Calculated properties

1. 1T-HfS2 (P-3m1), sheet, 4 layers: HSE06@PBE conduction band minimum below the vacuum level 4.87 eV